Simulation summary

According to DFT (LDA), Ba5SrTe2Se4 (C2/m) has a hole effective mass m_h* harmonically averaged over directions of 0.474 m₀.

According to DFT (r2SCAN), MgHg2ZnSe4 (R3m) (+2.4% uniaxial strain parallel to [0001]) has a frequency of the lowest Γ-point optical mode (negative values denote imaginary frequencies) of 20.34 1/cm.

At the DFT (r2SCAN) level, ordered AlP0.5As0.5 (R-3m) (biaxial ε_∥ = +2.4%, (0001) plane) shows a volume per atom of 17.6 A^3/atom.

At the TASK level, Ca2N2S (C2/c) (under uniaxial strain of +1.6% in the [010] direction, other dimensions fixed) shows an average DOS within approximately ±0.2 eV of the Fermi level of 0.479 states/eV per atom.

At the HSE06+D3(BJ) level, H2InBr5 (P1) (on the lattice of H2GaBr5) shows a frequency of the lowest Γ-point optical mode (negative values denote imaginary frequencies) of 38.50 1/cm.

According to DFT-PBEsol, ordered InP0.75As0.25 (P3m1) (+2.4% uniaxial strain parallel to [0001]) (remark: without LO-TO splitting) has a highest Γ-point phonon frequency of 315 1/cm.

According to DFT (r2SCAN), SrSn4S5 (Immm) (remark: doubtful) has a hole effective mass m_h* harmonically averaged over directions of 0.116 m₀.

At the DFT-PBEsol level, BeCd2ZnTe4 (R3m) shows a frequency of the lowest Γ-point optical mode (negative values denote imaginary frequencies) of 24.42 1/cm.